r2SCAN predicts that MgTi4N5 in Immm has a DFT-r2SCAN adsorption energy of atomic fluorine of -1.725 eV.

r2SCAN predicts that the (001) surface plane of ZrNb in P4/nmm, #129 has a DFT-r2SCAN adsorption energy of atomic fluorine of -2.513 eV.

r2SCAN predicts that the (311) surface plane of FeCo4Ni8 in C2/m, #12 has a DFT-r2SCAN adsorption energy of atomic fluorine of -0.902 eV.

r2SCAN predicts that the (111) surface plane of fcc copper has a DFT-r2SCAN adsorption energy of atomic fluorine of -0.278 eV.

r2SCAN predicts that the (11-23) surface of ScZrMnCo3 in R3m has a DFT-r2SCAN adsorption energy of atomic fluorine of -2.801 eV.

r2SCAN gives the (100) surface plane of Ti6AlC4 in Pmma, #51 (slab: large) a DFT-r2SCAN adsorption energy of atomic fluorine of -3.266 eV.

r2SCAN predicts that the (110) surface of Nb11W5 in Pm-3m has a DFT-r2SCAN adsorption energy of atomic fluorine of -2.265 eV.

r2SCAN predicts that the (130) surface plane of Ti6SiN4 in Cmcm, #63 has a DFT-r2SCAN adsorption energy of atomic fluorine of -2.615 eV.

r2SCAN gives the (111) surface of ZnAl3 in Pm-3m a DFT-r2SCAN adsorption energy of atomic fluorine of -1.397 eV.

r2SCAN gives ZrTiMo in Imma, #74 a DFT-r2SCAN adsorption energy of atomic fluorine of -3.184 eV.

r2SCAN predicts that the (100) surface plane of spinel Ni2CoO4 in Fd-3m, #227 has a DFT-r2SCAN adsorption energy of atomic fluorine of -0.47 eV.

r2SCAN predicts that the (001) surface of MnCo5Al4 in P4/mmm (slab: large) has a DFT-r2SCAN adsorption energy of atomic fluorine of -2.239 eV.